DFT results

Crystal, Space group, System, Method, Remark, Result
NiCo5Pt2Ge4, "Fmm2, no. 42", -, SevenNet-0 (machine-learned potential), -, ΔHf -0.24 eV atom⁻¹
NbAu3Se2Te2, "Cmm2, no. 35", -, hybrid DFT (HSE06), without LO-TO splitting, highest optical phonon frequency at Γ 283 cm⁻¹
NbCsCl6, "R-3, no. 148", under an applied pressure of 8 GPa, PET-MAD-S 1.6 (machine-learned potential), -, min. optical phonon freq. at Γ (imag. as negative) 84.91 cm⁻¹
Hg7Cu, Fmmm, -, WC, doubtful: it relaxed to a cell whose proportions differ from the given one's by over 8%; without LO-TO splitting, highest optical phonon frequency at Γ 168 cm⁻¹
PtRu2, "Immm, no. 71", -, hybrid DFT (HSE06), -, mean density of states in a window of roughly ±0.2 eV centred on EF 0.575 states/eV per atom; mean Fermi speed 6.441 10⁵ m/s
Hf4VS6Se4, P3m1, on the lattice of Hf4ZrS6Se4, optB88-vdW, -, mean density of states in a window of roughly ±0.4 eV centred on EF 0.232 states/eV per atom; spin polarisation near the Fermi level 70.18 %; highest spin moment of any atom 1.288 μ_B
Y2LaSi6, P6/mmm, -, PET-OMat-S (machine-learned potential), -, C44 50.86 GPa; VRH Poisson's ratio 0.358
Ta6Cd3Ag, Amm2, -, DFT (r2SCAN), -, mean atomic volume 18.7 A^3/atom
In4AuCu, "P4/mmm, no. 123", -, PET-OMat-S (machine-learned potential), -, C44 23.65 GPa; VRH Poisson's ratio 0.315; polycrystalline longitudinal elastic wave velocity vl 3.119 km/s; shear sound speed (polycrystalline) 1.622 km/s; elastic Debye temperature θD 189.3 K
Ru2YB2, "I4/mmm, no. 139", -, SevenNet-l3i5 (machine-learned potential), -, C44 29.71 GPa; VRH Poisson's ratio 0.295; polycrystalline longitudinal elastic wave velocity vl 4.724 km/s; shear sound speed (polycrystalline) 2.545 km/s; elastic Debye temperature θD 349.0 K
Na2SrSiO4, I-42m, -, PBEsol+D3, -, hole effective mass (harmonic mean over directions) 3.572 m0
AgLi3Ba4As4, "Imm2, no. 44", cell parameters taken from Ba4Li3AgP4, DFT-PBEsol, without LO-TO splitting, highest optical phonon frequency at Γ 411 cm⁻¹